First-principles data

formula & symmetry & system & theory & remark & result \\
\hline
ordered Ag$_{2}$Al$_{0.5}$Ga$_{0.5}$BS$_{4}$ & No. 5 & - & PBEsol+D3(BJ) & doubtful: it includes the strain energy of another functional's geometry & energy of mixing from Ag2GaBS4 and Ag2AlBS4 in the I-4 structure -0.106 meV/atom \\
La$_{3}$Y$_{2}$ScTe$_{6}$ & No. 12 & neutral missing Te atom (v$_\text{Te}$) (next to 3 La, 1 Sc and 2 Y), relative to the pure elements, supercell of 36 atoms & PET-OMAD-S (machine-learned potential) & - & formation energy 3.12 eV \\
MnFe$_{2}$Ga(010) surface & No. 71 & slab thickness = 6.0 Å & HSE & doubtful & work function 4.45 eV \\
ordered Cd$_{0.6}$Hg$_{0.4}$Se$_{0.4}$Te$_{0.6}$ & No. 8 & neutral missing Te atom (v$_\text{Te}$) (next to 4 Cd), relative to the pure elements, supercell of 30 atoms & GGA-PBEsol & - & formation energy 2.44 eV \\